{"compound": "hydroxylated (101) face of α-cristobalite SiO2 with 4.9 OH nm⁻² present as single silanols", "system": "band of the rock of CH3 bonded to Si (the highest in wavenumber of 3 such; 3 modes per cell) at the reacting site before the step O-SiMe3* + MgCp2 → O-Mg(C5H5)* + Si(C5H5)Me3 (earlier: SiMe3(NMe2) binds at O-H and loses NMe2 as HNMe2), computational cell 1.6 nm² in area", "method": "r²SCAN+rVV10", "remark": "such values missed their lab check in r2SCAN+rVV10", "harmonic wavenumber of the band's lowest mode [cm-1]": 852, "harmonic wavenumber of the band's highest mode [cm-1]": 876, "harmonic wavenumber (as seen by a field normal to the surface) [cm-1]": 875, "harmonic wavenumber (as seen by a field parallel to the surface) [cm-1]": 855}
{"compound": "β-Si3N4(0001) with 6.0 OH/nm² and 6.0 NH/nm²", "system": "band of the rock of CH3 bonded to N (mixed with the antisymmetric deformation of CH3 bonded to N; the highest in wavenumber of 3 such; 3 modes per cell) at the reacting site after the step O-H* + Hf(NMe2)4 → O-Hf(NMe2)3* + HNMe2, computational cell 1.5 nm² in area", "method": "r²SCAN+rVV10", "remark": "such values missed their lab check in r2SCAN+rVV10; the product may have lower forms", "harmonic wavenumber of the band's lowest mode [cm-1]": 1282, "harmonic wavenumber of the band's highest mode [cm-1]": 1287}
{"compound": "H/Si(111) (H-capped everywhere but the reacting site)", "system": "band of the bend of SiH bonded to three Si (4 modes per cell) at the reacting site after the step SiHCl3(g) → SiHCl2* + Cl* (at two neighbouring top atoms (bare Si and bare Si)), computational cell 1.2 nm² in area", "method": "r²SCAN+rVV10", "remark": "the product may have lower forms", "harmonic wavenumber of the band's lowest mode [cm-1]": 616, "harmonic wavenumber of the band's highest mode [cm-1]": 640}
{"compound": "bare (0001)-oriented Ru", "system": "band of the symmetric Ru-C stretch of CH3 bonded to three Ru (3 modes per cell) at the reacting site after the step AlMe2* → AlMe* + Me* (earlier: AlMe3 monomer dissociates at its bond to Me), computational cell 1.0 nm² in area", "method": "r²SCAN+rVV10", "remark": "such values missed their lab check in r2SCAN+rVV10; one Me had left the Al atom beforehand, which the equation doesn't show; the product may have lower forms", "harmonic wavenumber of the band's lowest mode [cm-1]": 372, "harmonic wavenumber of the band's highest mode [cm-1]": 382}